| Crystal | Space group | Functional | Remark | Electronic DOS in a window of about ±0.2 eV centered on the Fermi energy [states/eV per atom] |
|---|---|---|---|---|
| HNNi2 | P-4m2, no. 115 | r2SCAN | doubtful | 0.183 |